wurtzite AlN (P63mc), Mg on Al's site next to Sc on Al's site, charge 0, spin 1/2, about Cs symmetry, nucleus: N with 3 Al at 1.90 to 1.91 Å and 1 Mg at 2.21 Å, with the most spin
functional: DFT-HSE06
smallest-magnitude principal value of the ¹⁴N hyperfine tensor: -14.1 MHz
intermediate-magnitude principal value of the ¹⁴N hyperfine tensor: -14.1 MHz
¹⁴N hyperfine A-tensor eigenvalue with the largest absolute value: 78.1 MHz
core contribution to A_iso(¹⁴N): -30.6 MHz